crystal & symmetry & case & functional & remark & result & measured \\
\hline
ZrSi3C2Ge2 & P3m1 & - & LDA & doubtful: it includes the strain energy of another functional's geometry & formation energy from the elements 0.13 eV/atom & - \\
Zr2V & P-6m2 & - & r2SCAN & doubtful & Fermi-surface average of vF 2.702 10⁵ m/s & - \\
TiNb7 & P2/m & at the lattice parameters of TiMo7 & PBE & - & near-Fermi-level density of states (DOS, window half-width ≈ 0.2 eV) 1.330 states/eV per atom & - \\
NiFBr & R3m & - & LDA & - & volume 15.5 Å^3/atom & - \\
TaW2Si6 & C222 & - & r2SCAN+rVV10 & doubtful: it includes the strain energy of another functional's geometry & formation energy from the elements -0.32 eV/atom & - \\
L12 Pd3Fe & Pm-3m & (001) biaxial strain, ε = +1.2% & WC & - & near-Fermi-level density of states (DOS, window half-width ≈ 0.2 eV) 0.822 states/eV per atom; Fermi-surface average of vF 3.098 10⁵ m/s; spin polarisation in the vicinity of the Fermi level -45.47 %; largest single-site spin moment (m_max) 3.331 μB & unstrained Pd3Fe (ordered, Pm-3m): ordered moment = 3.1 μB (for Fe) \\
Pt3Cd3Sn2 & Pmm2 & (001) biaxial strain, ε = +3% & PBE & - & a 3.532 Å; b 8.464 Å; lattice parameter c 5.746 Å; density 11.21 g/cm^3; mean nearest-neighbour distance 2.759 Å; minimum first-shell distance around Pt 2.651 Å & - \\
ordered Mg0.5Hg0.5Te & P3m1 & - & r2SCAN+D4 & - & single-crystal elastic constant C33 66.90 GPa; single-crystal elastic constant C44 10.85 GPa; isotropic Poisson ratio (VRH) 0.353; longitudinal sound velocity vl (polycrystalline) 3.140 km s⁻¹; polycrystalline shear wave velocity 1.497 km s⁻¹; Debye temperature from elastic wave velocities 154.4 K & - \\
ZrPtGe & F-43m & - & SCAN & - & B0 171 GPa & - \\
Sr2RuNbO6 & P4/mmm & +2% axial strain in the [110] direction & PBE & - & near-Fermi-level density of states (DOS, window half-width ≈ 0.2 eV) 0.249 states/eV per atom; spin polarisation in the vicinity of the Fermi level -46.49 %; largest single-site spin moment (m_max) 0.891 μB; strain energy Es 3.001 meV atom⁻¹; uniaxial stress (tension positive) 3.920 GPa & - \\
Li5CdAg6Sn4 & Fmm2 & -1% axial strain in the [001] direction & PBE & - & longest Ag–neighbour distance in the first coordination sphere 3.096 Å; mean transverse strain ε_trans 0.332 % & - \\
ordered Hf0.5Zr0.25Ti0.25S2 & P2/m & - & LDA & - & volume 19.9 Å^3/atom & - \\
NiAs-type AlP & - & (0001) biaxial strain, ε = +0.5% & PBE & - & near-Fermi-level density of states (DOS, window half-width ≈ 0.2 eV) 0.157 states/eV per atom; Fermi-surface average of vF 6.011 10⁵ m/s; strain energy Es 0.632 meV atom⁻¹; mean in-plane stress σ∥ (positive = tensile) 0.978 GPa & - \\
half-Heusler TiCoSb & F-43m & - & optB88-vdW & - & theoretical Eg (direct) 1.690 eV & - \\
PdSb & Fm-3m & - & MACE-MPA-0 (machine-learned potential) & - & ΔE relative to P63/mmc 195.4 meV atom⁻¹ & - \\
Sr2HfSnO6 & P4/mmm & - & rVV10 & - & conduction-band effective mass 0.31 m0 & - \\
ordered Ga1.5Al0.5O3 & Cm & - & GFN1-xTB (tight binding) & - & volume 11.1 Å^3/atom & - \\
Hf2TiO6 & P-3m1 & - & SevenNet-l3i5 (machine-learned potential) & - & volume 10.4 Å^3/atom & - \\
Ca2CrReO6 & Fm-3m & at the lattice parameters of Sr2CrReO6 & PBE & doubtful & mean nearest-neighbour distance 2.126 Å; average distance from the Ca site to its 12 nearest neighbors 2.777 Å & - \\
W2Ta & I4/mmm & - & PBE & - & near-Fermi-level density of states (DOS, window half-width ≈ 0.2 eV) 0.388 states/eV per atom; Fermi-surface average of vF 8.106 10⁵ m/s & - \\
CrMoO6 & P4/mmm & - & PBEsol & - & near-Fermi-level density of states (DOS, window half-width ≈ 0.2 eV) 0.473 states/eV per atom; spin polarisation in the vicinity of the Fermi level -16.92 % & - \\
TaZrTiS6 & - & sheet & PW91 & - & theoretical bandgap 0.00 eV & - \\
Ni2Ge & P63/mmc & at 9 GPa & PBE+SOC & - & theoretical bandgap 0.00 eV & - \\
KFeTi2O6 & P4/mmm & - & optB88-vdW & - & theoretical bandgap 0.00 eV & - \\